When B1 Ga2 Mn2 Y2 in C2/m, monoclinic (under biaxial strain of -1% in the (100) plane) is calculated with r²SCAN, the longest center-to-vertex distance in the Ga coordination polyhedron is 2.595 Å and the strain component in the direction normal to (100) is 0.703 %.